Simulation summary

Formula & Space group & System & Method & Remark & Result \\
\hline
Nb2O2(Se2O5)(SeO3)2 & Pc & - & HSE06 hybrid DFT & - & electronic contribution to the dielectric constant 3.92; refractive index 1.98; n$_{max}$ − n$_{min}$ 0.113; R (below E$_g$) 0.108; α$_{el}$ 32.5 Å³ per formula unit \\
C$_{14}$H$_{10}$Li$_2$O$_6$ & P2$_1$/c & - & r2SCAN+rVV10 & - & F$_{vib}$(50 K) 190 meV per atom; F$_{vib}$(100 K) 189 meV per atom; F$_{vib}$(200 K) 184 meV per atom; F$_{vib}$(298 K) 176 meV per atom; F$_{vib}$(600 K) 130 meV per atom; F$_{vib}$(1000 K) 29 meV per atom \\
LaCuO3 & Ama2 & - & r2SCAN meta-GGA & - & Raman shift of the strongest line 663 1/cm; strongest Raman peak area as % of total spectral area 30; absolute Raman efficiency of the dominant peak 2500 ×10⁻⁹ per cm per sr; Raman scattering efficiency integrated over the whole spectrum 8300 ×10⁻⁹ per cm per sr; average electronic dielectric constant 6.16 \\
InY$_3$S$_6$ & Pnnm & at 300 K & r2SCAN meta-GGA & - & frequency below which phonons contribute 50% of κ$_L$ in 100 nm grains 73 1/cm; frequency below which phonons contribute 90% of κ$_L$ in 100 nm grains 166 1/cm \\
PrPt3B & P4mm & holes & r2SCAN with spin–orbit coupling & The undoped crystal's own electrons and holes change the coefficient by 10 μV/K or more up to 10²¹ per cm³ at 300 K, up to 10²¹ at 600 K and up to 10²¹ at 900 K, and the second set's often at heavier doping and lower temperature too. Those values, of which some even have their sign reversed, hang on the overlap, and on giving electrons and holes the same relaxation time. r2SCAN can close a real gap. In the DFT code and without spin-orbit coupling, HSE06 gives these bands no gap & highest power factor normalised by the relaxation time at 600 K 0.0066 ×10¹⁰ W/(m K² s); highest power factor normalised by the relaxation time at 900 K 0.12 ×10¹⁰ W/(m K² s) \\
MoWSeS$_3$ & P3m1 & - & r2SCAN meta-GGA & - & refractive index n$_⊥$ for polarisation normal to c 3.797; n (E ∥ c) 2.416 \\
InBiSeS$_2$ & P2$_1$/m & electrons in the conduction band & r2SCAN with spin–orbit coupling & The undoped crystal's own electrons and holes change the coefficient by 10 μV/K or more up to 10¹⁸ per cm³ at 900 K, and the second set's often at heavier doping and lower temperature too. Those values hang on the gap, and on giving electrons and holes the same relaxation time. r2SCAN usually makes a gap too narrow. HSE06 gives these bands a gap of 1.35 eV & thermoelectric power at 300 K and a carrier density of 1e+18 cm⁻³ -418 μV K⁻¹; thermoelectric power at 300 K and a carrier density of 1e+19 cm⁻³ -228 μV K⁻¹; thermoelectric power at 300 K and a carrier density of 1e+20 cm⁻³ -89 μV K⁻¹; thermoelectric power at 300 K and a carrier density of 1e+21 cm⁻³ -13 μV K⁻¹ \\
Er$_3$SmS$_6$ & P2$_1$/m & - & r2SCAN meta-GGA & without LO-TO splitting & highest optical phonon frequency at Γ 352 1/cm \\
Ba4SrO5 & I4/m & - & r2SCAN meta-GGA & - & mean onsite force constant of the barium atoms 89 N/m; mean onsite force constant of the strontium atoms 96 N/m; mean onsite force constant of the oxygen atoms 59 N/m \\
AsSe2 & C2 & - & HSE06 with spin–orbit coupling & - & undoped Seebeck coefficient α at 900 K (scattering rate ∝ DOS) 454 μV K⁻¹ \\
LaCuO2 & P63/mmc & at 600 K & r2SCAN meta-GGA & - & median MFP of heat-carrying phonons 42 nm; κ-weighted median phonon speed 2.8 km/s; median τ of heat-carrying phonons 15 ps \\
Ag2MgP2S6 & C2/c & at 300 K & r2SCAN+rVV10 & - & phononic part of the thermal conductivity for heat flow along the crystallographic a axis 2.1 W/mK; lattice thermal conductivity along the b axis 1.7 W/mK; lattice part of the thermal conductivity along c 0.56 W/mK \\
ZrOF$_2$ & Pca2$_1$ & hole carriers & HSE06 with spin–orbit coupling & - & thermoelectric power at 900 K and a carrier density of 1e+18 cm⁻³ 787 μV K⁻¹; thermoelectric power at 900 K and a carrier density of 1e+19 cm⁻³ 589 μV K⁻¹; thermoelectric power at 900 K and a carrier density of 1e+20 cm⁻³ 391 μV K⁻¹; thermoelectric power at 900 K and a carrier density of 1e+21 cm⁻³ 199 μV K⁻¹ \\
CaSr$_2$F$_7$ & C2/m & - & r2SCAN meta-GGA & has imaginary modes; without LO-TO splitting & highest optical phonon frequency at Γ 362 1/cm \\
ZnCdSe$_2$ & Pmn2$_1$ & - & r2SCAN and r2SCAN+rVV10 & - & refractive index for light polarized along the a axis 2.510; refractive index for light polarized along the b axis 2.539; n (E ∥ c) 2.528 \\
RbAuTe & Pmma & - & r2SCAN with spin–orbit coupling & The undoped crystal's own electrons and holes change the coefficient by 10 μV/K or more up to 10¹⁸ per cm³ at 900 K, and the second set's often at heavier doping and lower temperature too. Those values hang on the gap, and on giving electrons and holes the same relaxation time. r2SCAN usually makes a gap too narrow. HSE06 gives these bands a gap of 1.40 eV & intrinsic S$_{aa}$(600 K) -73 μV K⁻¹; intrinsic S$_{aa}$(900 K) -66 μV K⁻¹; Seebeck coefficient along b at zero doping and T = 600 K -167 μV K⁻¹; Seebeck coefficient along b at zero doping and T = 900 K -128 μV K⁻¹; intrinsic Seebeck coefficient along the c axis at 600 K -329 μV K⁻¹; intrinsic Seebeck coefficient along the c axis at 900 K -291 μV K⁻¹ \\